Calculated properties

DFT-HSE06 gives YZnPO [R3̄m, rhombohedral] a highest principal lattice thermal conductivity at room temperature from the Peierls–Boltzmann equation with the HSE06 hybrid functional of 8.72 W/(m·K).
PBEsol+U, on the structure from r2SCAN+U, of the electrons alone, at long wavelengths gives SrNd3Ni2O8 [Amm2] a birefringence of 1.179 and an optical index n of 3.100.
DFT-r2SCAN predicts that Ti₈C₃N₄ [I4/mmm, tetragonal] has a shear modulus μ of 183 GPa and an E of 443 GPa.
DFT-r2SCAN gives the Sc₅Ga₂Bi (114) surface [I4/mcm, tetragonal] a work function Φ of 3.65 eV.
r2SCAN+rVV10 predicts that Tm₁₀In₃Sb₃ [P6̄2m, hexagonal] has an E_form of -0.81 eV/atom.
r2SCANh predicts that BaCu₂GeSe₄ [P3₁21, trigonal] has an E_form of -0.90 eV/atom.
DFT-PBEsol predicts that B20 NiSi has a net magnetization of 0.00 μB per atom.
DFT-r2SCAN predicts that SrP [P6̄2m, hexagonal] (remark: without LO-TO splitting) has a highest Γ-point phonon frequency of 425 1/cm.
DFT-r2SCAN predicts that La2Sc2O5 [Imma] has a mass per unit volume of 5.68 g/cm3, a decomposition energy (negative if stable) of 88 meV atom⁻¹, a cohesive energy of 6.81 eV/atom and an electronic DOS g(EF) of 0.04 per eV per atom.
r2SCAN+rVV10 predicts that K₂Pd₃S₄ [Fddd, orthorhombic] has an E_form of -0.83 eV/atom.
AMSET without the carriers' screening of phonons (r2SCAN's bands fitted to HSE06's, with spin-orbit coupling) predicts that CdAlSbSe [I2₁2₁2₁, orthorhombic] (temperature: 600, bands: hse06, carriers: holes, doping: 19) has a hole mobility at 600 K (AMSET) of 23 cm² V⁻¹ s⁻¹, a second-best-axis μp at 600 K computed with AMSET of 29 cm² V⁻¹ s⁻¹, a relative contribution of polar optical phonons to hole scattering in the pure crystal at 600 K of 93 %, a 1/τ_POP (holes, pure crystal, 600 K) of 119.4 per ps, a hole mobility at p = 10¹⁹ cm⁻³ and 600 K (AMSET) of 19 cm² V⁻¹ s⁻¹ and an AMSET electrical conductivity at 600 K for a hole concentration of 10¹⁹ cm⁻³ of 30 S/cm.
derived from displacements and Berry phases for the dielectric response (r2SCAN) predicts that CdNpO4 [Cmmm] has a wavenumber of the lowest infrared-active vibration of 140 1/cm.
DFT-r2SCAN gives the (321) surface of Nb13In3 [Fm-3] a γ_surf of 2.25 J m-2.
Boltzmann equation in r2SCAN+rVV10 predicts that In₇Te₁₀ [R32, rhombohedral] has a proportion of κL due to wave-like phonon tunnelling at room temperature (Boltzmann equation, r2SCAN) of 16.00 % and a mean relative spectral width of the phonon modes at room temperature from Boltzmann transport theory at the r²SCAN level of 2.14 %.
DFT-HSE06 predicts that Al₂Mo₃O₁₂ [Pbcn, orthorhombic] has a computed band gap Eg of 5.29 eV.
DFT-PBEsol predicts that the FeB-type HfB (001) surface [Pnma, orthorhombic] has a γ_surf of 2.77 J m-2.